DFT results

When Ar bound to the Ir vacancy in orthorhombic iridium silicide IrSi (No. 62) (Ar surrounded by 1 Ir and 5 Si, with matrix Si pushed off the regular sites) is calculated with r²SCAN, the nearest Ar–Ir separation is 2.29 Å, the nearest Ar–Si separation is 2.60 Å, the off-centre distance of argon from the closest ideal iridium site (vacated) is 1.03 Å and the d(Ar–nearest vacant Si site) is 1.5 Å.
When a Li–Ca defect pair (Li$_\text{Al}$–Ca$_\text{Al}$) in 2H-AlN (charge 0, spin 1/2, about C1 symmetry, nucleus: Al with 4 N at 1.84 to 1.96 Å, 2.79 Å from the atom with the most spin) is calculated with DD-PBE0 on HSE06 geometries, the aluminum-27 nuclear quadrupole coupling eQV_zz/h is 11.5 MHz and the integrated spin magnetization in the atom's Voronoi volume is 0.004 electrons.
When the reaction Si-H* + SiMe3(NHSiMe3) → Si-NHSiMe3* + SiHMe3 (ligand's swap with surface hydrogen) on Si(100)-(2×1), with one H on each dimer atom (1.18 nm² cell) is calculated with r2SCAN+rVV10 (remark: not checked against measurements), the reactant adsorption energy (negative if bound) is -0.50 eV, the E(separated products) − E(separated reactants) is -0.02 eV, the reaction energy from isolated reactants to adsorbed products (before desorption) is -0.40 eV and the energy required to desorb the gaseous product is 0.38 eV.
We ran r2SCAN ΔSCF on r2SCAN+rVV10 geometries on a B atom (bonded to 3 F, and to O of the surface) of intact adsorbed BF3 on amine-functionalized monoclinic HfO$_{2}$(001) bearing 3.8 bridging NH$_{2}$ and 3.8 bridging OH groups per square nanometer (coverage = 0.95/nm2) (remark: not checked against measurements; the surface is metastable, as it has a lower form) and found that its B 1s binding energy shift relative to B bonded to 3 F in gas-phase BF$_{3}$ is -4.40 eV, its B 1s initial-state shift vs. B bound to 3 F in BF$_{3}$(g) is -1.82 eV and its final-state contribution to the B 1s core-level shift relative to B bonded to 3 F in gas-phase BF$_{3}$ is -2.58 eV.
We ran HSE on Pd on the Ga site in CuAu-ordered Ga$_{0.5}$Al$_{0.5}$As (No. 115) (chemically ordered alloy) and found that its FWHM at 300 K of the luminescence from electron capture by a centre of charge 0 is 0.20 eV.
We ran r2SCAN-D4//ωB97X-D3(BJ) on the gas-phase silylation reaction SiBr$_{4}$ + Si$_{2}$Cl$_{6}$ → SiBr$_{3}$SiCl$_{3}$ + SiBrCl$_{3}$ (remark: not checked against measurements) and found that its reaction enthalpy ΔH$_{r}$ (298 K) is -7.8 kJ mol⁻¹.
When one triplet O2 molecule in BSG (Si$_{30}$B$_{8}$O$_{72}$, B:Si = 4:15) (static, min.-energy site, 1 cell, d(center–nearest atom) = 3.15 Å in pristine glass, min. contact d(O···O) = 3.18 Å) is calculated with r2SCAN+rVV10 (remark: the glass is a bond-switching model; the search can miss sites where the gas takes an electron or reacts), the highest harmonic eigenfrequency of the guest with the glass immobilised is 1640 1/cm, the guest harm. vib. freq. (2nd highest, glass fixed) is 80 1/cm, the 3rd highest guest harmonic frequency in the frozen-host approximation is 60 1/cm and the 4th highest harmonic vibrational wavenumber of the guest in the rigid glass is 40 1/cm.
We ran r²SCAN on a Ga atom (bonded to 4 O at 1.82 to 1.85 Å) in amorphous In-Ga mixed oxide with a molar In-to-Ga ratio of 1:5 (pristine structure from quench run 8) (remark: such values missed their lab check; a learned potential made the glass) and found that its ⁷¹Ga quadrupolar coupling constant C_Q is -10.6 MHz and its asymmetry η$_{Q}$ of the quadrupole coupling tensor is 0.15.